1. amorphous InGaZnO4 of low density (4.75 g/cm³), O atom (bonded to 2 Ga; to 3 Ga without the defect; 3.15 Å from the defect) at an O vacancy (charge +2; the missing O was bonded to 1 Ga and 2 Zn; nearest metals Ga at 2.5 Å, Zn at 2.8 Å, Zn at 2.9 Å, In at 3.0 Å and Ga at 3.7 Å): r²SCAN (remark: not checked against measurements; a learned potential made the glass; without the cell's charged background, about 0.2 eV higher per unit of positive charge; with the core hole its sign may differ) ΔEB(O 1s, initial state) with respect to the pristine-film O average 0.24 eV, initial-state O 1s core-level shift (CLS) from the same atom's binding energy in the pristine structure -0.09 eV